When the reaction Zr(CH3O)(MeCp)2(CH3)* + H* → Zr(CH3O)(MeCp)2* + CH4* on Si-terminated ZrSi2(021) (axes c < a < b) is calculated with rev-vdW-DF2 (remark: the saddle is only one stage's, and another may be higher; DFT didn't follow the whole path), the Zr-C distance in the transition state (breaking bond) is 2.44 Å, the C-H distance in the transition state (forming bond) is 1.49 Å, the magnitude of the transition state's imaginary frequency (rigid slab) is 1185 cm-1, the net Bader charge on the adsorbate in the transition state is 0.20 e and the zero-point correction to the forward barrier is -0.07 eV.
We ran rev-vdW-DF2 on Zr(C₂H₅)F₃* → ZrF₃* + C₂H₅* on D0₂₃ ZrAl₃(110) (Al-terminated) and found that its Zr-C distance in the transition state (breaking bond) is 3.88 Å, its magnitude of the transition state's imaginary frequency (rigid slab) is 128 cm-1, its net Bader charge on the adsorbate in the transition state is -1.52 e and its zero-point correction to the forward barrier is -0.04 eV.